Calculated properties

Within DFT (r2SCAN), PbMn13SeS13 (R3) is found to have an αV/3 at 300 K (r2SCAN, full QHA) of 18.5 10⁻⁶/K and a degree of cancellation of the positive thermal expansivity contribution by negative-γ phonon modes at T = 300 K (r2SCAN meta-GGA) of 0.00 %. tetragonal Li4Fe3CrO8 (P-4m2) was studied in r2SCAN+U, where its total magnetic moment per atom equals 0.00 Bohr magnetons per atom. orthorhombic Zn2InGa2As3Te2 (Imm2) was studied in r2SCAN+rVV10, where its computed E_gap equals 0.81 eV. rhombohedral bismuth arsenide (R-3c) was studied in r2SCAN+rVV10, where its barrier height for layer gliding equals 1.21 meV/Å^2 and its interlayer slip barrier (harder-to-shear interface if there are two) equals 12.60 meV/Å^2. MgRu8Zn (P2/m) was studied in DFT (r2SCAN), where its average volume per atom equals 13.9 A^3/atom. Within DFT (r2SCAN), the (110) surface of TiRuTe (F-43m) (remark: on (110), next to Ru and Ti) is found to have a r2SCAN dissociative adsorption energy of CH4 (adjacent fragments) of -0.24 eV. tetragonal Cs2BeO2 (I4/mmm) was studied in DFT (r2SCAN), where its elastic shear modulus equals 8 GPa and its Young modulus equals 21 GPa. The (001) surface of Ta14NbSn (Cmmm) was studied in DFT (r2SCAN), where its surface energy σ equals 2.17 J/m². Within DFT (r2SCAN), the (001) facet of orthorhombic Tc2NiRu (Cmcm) (ISPIN = 1) is found to have a vacuum work function of 5.13 eV. rhombohedral LiMg2AlTeSe2S (R-3m) was studied in DFT (r2SCAN), where its ρ equals 3.62 g cm⁻³, its energy above the convex hull of competing phases equals 83 meV per atom and its cohesive energy equals 3.60 eV atom⁻¹. monoclinic AgHg2InS4 (Cm) was studied in r2SCAN+rVV10, where its bulk modulus equals 56 GPa. tetragonal KSr2Hf2TiON5 (P4/nmm) was studied in DFT (r2SCAN), where its total magnetic moment per atom equals 0.00 Bohr magnetons per atom.